{"compound": "Ti3Sc5As8", "space_group": "Cm, #8", "method": "PET-MAD-S 1.6 (machine-learned potential)", "aggregate shear-wave velocity V_S [km s⁻¹]": 3.414, "Θ_D (elastic) [K]": 418.1}
{"compound": "Mg8Si3GeO16", "space_group": "Pm, #6", "method": "SevenNet-0 (machine-learned potential)", "aggregate shear-wave velocity V_S [km s⁻¹]": 4.480, "Θ_D (elastic) [K]": 669.1}
{"compound": "Pd6RhPtMn", "space_group": "Cm, #8", "method": "MACE-MPA-0 (machine-learned potential)", "remark": "not the ground state", "aggregate shear-wave velocity V_S [km s⁻¹]": 2.266, "Θ_D (elastic) [K]": 305.8}
{"compound": "AgRhCaSrN", "space_group": "Pmmm, #47", "method": "r2SCAN meta-GGA", "aggregate shear-wave velocity V_S [km s⁻¹]": 2.581, "Θ_D (elastic) [K]": 311.9}
{"compound": "Co6NiMnB4", "space_group": "Amm2, #38", "method": "MACE-MPA-0 (machine-learned potential)", "aggregate shear-wave velocity V_S [km s⁻¹]": 3.794, "Θ_D (elastic) [K]": 611.5}
{"compound": "Nb3K2RbO9", "space_group": "P3m1, #156", "method": "SevenNet-0+D3(BJ) (machine-learned potential)", "aggregate shear-wave velocity V_S [km s⁻¹]": 2.481, "Θ_D (elastic) [K]": 350.3}
{"compound": "Sr2GdO4", "space_group": "Pbam", "method": "DFT (PBEsol)", "aggregate shear-wave velocity V_S [km s⁻¹]": 2.688, "Θ_D (elastic) [K]": 357.5}
{"compound": "GaAlSc6O", "space_group": "F-43m, #216", "method": "SevenNet-0 (machine-learned potential)", "aggregate shear-wave velocity V_S [km s⁻¹]": 2.889, "Θ_D (elastic) [K]": 366.3}
{"compound": "Hf4Ta4Ga3Si", "space_group": "P2", "method": "PET-OMat-S (machine-learned potential)", "aggregate shear-wave velocity V_S [km s⁻¹]": 2.568, "Θ_D (elastic) [K]": 323.8}
{"compound": "Cd3BeSeTe3", "space_group": "Cm, #8", "method": "HISS", "aggregate shear-wave velocity V_S [km s⁻¹]": 1.846, "Θ_D (elastic) [K]": 198.7}
{"compound": "ZnGeSbP", "space_group": "I212121, #24", "method": "r2SCAN meta-GGA", "aggregate shear-wave velocity V_S [km s⁻¹]": 2.816, "Θ_D (elastic) [K]": 322.8}
{"compound": "NiCoCa2O2", "space_group": "I-42m, #121", "method": "MACE-MPA-0 (machine-learned potential)", "aggregate shear-wave velocity V_S [km s⁻¹]": 2.982, "Θ_D (elastic) [K]": 393.9}
{"compound": "GaBaLiP2", "space_group": "C2/m, #12", "method": "DFT (PBEsol)", "aggregate shear-wave velocity V_S [km s⁻¹]": 2.686, "Θ_D (elastic) [K]": 319.2}
{"compound": "GaCsSe2", "space_group": "C2/c, #15", "method": "DFT (PBEsol)", "aggregate shear-wave velocity V_S [km s⁻¹]": 1.236, "Θ_D (elastic) [K]": 127.5}
{"compound": "Fe4VTa3P4", "space_group": "Pm, #6", "method": "PET-OMat-S (machine-learned potential)", "aggregate shear-wave velocity V_S [km s⁻¹]": 3.616, "Θ_D (elastic) [K]": 517.6}
{"compound": "Sc4K3CsTe8", "space_group": "Imm2, #44", "method": "PET-OMat-S (machine-learned potential)", "aggregate shear-wave velocity V_S [km s⁻¹]": 1.951, "Θ_D (elastic) [K]": 199.2}
{"compound": "VNbO5", "space_group": "P21/m, #11", "method": "DFT (PBEsol)", "aggregate shear-wave velocity V_S [km s⁻¹]": 3.397, "Θ_D (elastic) [K]": 483.1}
{"compound": "SnLiRbBrCl5", "space_group": "P1, #1", "method": "SevenNet-l3i5+D3(BJ) (machine-learned potential)", "aggregate shear-wave velocity V_S [km s⁻¹]": 1.401, "Θ_D (elastic) [K]": 150.9}
{"compound": "Zn6ZrHf3Sc2", "space_group": "I4mm, #107", "method": "PET-MAD-S 1.6 (machine-learned potential)", "aggregate shear-wave velocity V_S [km s⁻¹]": 1.885, "Θ_D (elastic) [K]": 240.9}
{"compound": "Sn3Pt2IrRu3Ti3", "space_group": "Imm2, #44", "method": "MACE-MPA-0 (machine-learned potential)", "aggregate shear-wave velocity V_S [km s⁻¹]": 2.516, "Θ_D (elastic) [K]": 334.1}
{"compound": "Al6AsN5", "space_group": "P31m, #157", "method": "PET-OMAD-S (machine-learned potential)", "aggregate shear-wave velocity V_S [km s⁻¹]": 4.996, "Θ_D (elastic) [K]": 723.7}
{"compound": "Ni6PdPt2", "space_group": "P42/mnm, #136", "method": "r2SCAN meta-GGA", "aggregate shear-wave velocity V_S [km s⁻¹]": 2.602, "Θ_D (elastic) [K]": 376.1}
{"compound": "Ca2RbCsH6", "space_group": "Fm-3m, #225", "method": "HSEsol", "aggregate shear-wave velocity V_S [km s⁻¹]": 2.782, "Θ_D (elastic) [K]": 345.5}
{"compound": "NiSrBaSbO6", "space_group": "F-43m, #216", "method": "DFT (PBEsol)", "aggregate shear-wave velocity V_S [km s⁻¹]": 3.731, "Θ_D (elastic) [K]": 533.7}
{"compound": "Ta4Hf2SiGe3", "space_group": "Amm2, #38", "method": "PET-MAD-S 1.6 (machine-learned potential)", "aggregate shear-wave velocity V_S [km s⁻¹]": 2.623, "Θ_D (elastic) [K]": 338.6}
{"compound": "PtCuMo6", "space_group": "Pm-3, #200", "method": "MACE-MPA-0 (machine-learned potential)", "aggregate shear-wave velocity V_S [km s⁻¹]": 2.698, "Θ_D (elastic) [K]": 363.8}
{"compound": "ZnMgLi2Na2Te4", "space_group": "Cm, #8", "method": "r2SCAN meta-GGA", "aggregate shear-wave velocity V_S [km s⁻¹]": 1.902, "Θ_D (elastic) [K]": 209.4}
{"compound": "Pt5CoW2", "space_group": "Amm2, #38", "method": "EAM (force field)", "aggregate shear-wave velocity V_S [km s⁻¹]": 1.452, "Θ_D (elastic) [K]": 197.4}
{"compound": "Ga2Ir4TiHf", "space_group": "Cmmm, #65", "method": "PET-OMat-S (machine-learned potential)", "aggregate shear-wave velocity V_S [km s⁻¹]": 2.366, "Θ_D (elastic) [K]": 318.3}
{"compound": "Zn3BeSeS3", "space_group": "R3m, #160", "method": "r2SCAN meta-GGA", "aggregate shear-wave velocity V_S [km s⁻¹]": 3.089, "Θ_D (elastic) [K]": 384.7}
{"compound": "Ni2Pt3Pd3Co4", "space_group": "P1, #1", "method": "EAM (force field)", "aggregate shear-wave velocity V_S [km s⁻¹]": 2.155, "Θ_D (elastic) [K]": 307.9}
{"compound": "GaNiIr2Ti3Si2", "space_group": "Amm2, #38", "method": "MACE-MPA-0 (machine-learned potential)", "aggregate shear-wave velocity V_S [km s⁻¹]": 2.720, "Θ_D (elastic) [K]": 374.3}